| Formula | Symmetry | Case | Method | Calculated energy band gap [eV] |
|---|---|---|---|---|
| antiperovskite Ca₃SnO | - | under +2.4% shear between [001] and [110] | HSEsol | 0.34 |
| Ti₂SiGeN₄O₂ | P1 | - | PBE0 | 4.54 |